Simulation summary

rev-vdW-DF2 run on elementary step TiBr4* + SiI3* → TiBr3* + SiBrI3* on Si-terminated C54-TiSi2(111) (remark: further bonds break past the saddle) finished: breaking Ti-Br bond distance at the TS = 2.85 Å, Br-Si separation at the saddle point for the nascent bond = 2.58 Å, absolute value of the transition-state imaginary frequency, frozen slab = 17 cm⁻¹, Q_ads^TS (Bader, net) = -0.82 e, zero-point energy correction to the forward activation energy = -0.01 eV
rev-vdW-DF2 run on decomposition TiBr* ⟶ Ti* + Br* over N/Ti-terminated TiN(100) finished: breaking Ti-Br bond distance at the TS = 3.87 Å, absolute value of the transition-state imaginary frequency, frozen slab = 32 cm⁻¹, Q_ads^TS (Bader, net) = -0.10 e, zero-point energy correction to the forward activation energy = -0.01 eV